Calculated properties

crystal & space group & method & result \\
\hline
NaMnF4 & P21/c & r²SCAN+U & mean on site force constant (Na) 60 N/m; mean on site force constant (Mn) 419 N/m; mean on site force constant (F) 124 N/m \\
BaAsF5 & P-1 & DFT-r2SCAN & mean on site force constant (Ba) 97 N/m; mean on site force constant (As) 369 N/m; mean on site force constant (F) 103 N/m \\
In$_2$Ti$_2$O$_7$ (indium titanium oxide) & C2/m & DFT-r2SCAN & mean on site force constant (In) 249 N/m; mean on site force constant (Ti) 499 N/m; mean on site force constant (O) 217 N/m \\
KAlBr$_4$ (potassium tetrabromoaluminate) & Pnna & r²SCAN+rVV10 & mean on site force constant (K) 26 N/m; mean on site force constant (Al) 211 N/m; mean on site force constant (Br) 75 N/m \\
Ba6Ga5O & R-3c & DFT-r2SCAN & mean on site force constant (Ba) 50 N/m; mean on site force constant (Ga) 60 N/m; mean on site force constant (O) 42 N/m \\
intermetallic CuAuSn & I4/mmm & DFT-r2SCAN & mean on site force constant (Cu) 66 N/m; mean on site force constant (Au) 98 N/m; mean on site force constant (Sn) 85 N/m \\
L12 NbZn$_3$ & - & DFT-r2SCAN & mean on site force constant (Nb) 218 N/m; mean on site force constant (Zn) 102 N/m \\
intermetallic LaNiIn & P$\bar{6}$2m & DFT-r2SCAN & mean on site force constant (La) 80 N/m; mean on site force constant (Ni) 43 N/m; mean on site force constant (In) 86 N/m \\
intermetallic Ba$_3$Ga$_2$Al$_3$ & P6$_3$/mmc & DFT-r2SCAN & mean on site force constant (Ba) 53 N/m; mean on site force constant (Ga) 66 N/m; mean on site force constant (Al) 69 N/m \\
BaAuSeF & Cmme & DFT-r2SCAN & mean on site force constant (Ba) 83 N/m; mean on site force constant (Au) 95 N/m; mean on site force constant (Se) 117 N/m; mean on site force constant (F) 52 N/m \\
Ba$_9$Ge$_4$O & I4/m & DFT-r2SCAN & mean on site force constant (Ba) 47 N/m; mean on site force constant (Ge) 48 N/m; mean on site force constant (O) 48 N/m \\
MgCd$_3$O$_4$ (magnesium cadmium oxide) & P$\bar{4}$3m & DFT-r2SCAN & mean on site force constant (Mg) 194 N/m; mean on site force constant (Cd) 148 N/m; mean on site force constant (O) 168 N/m \\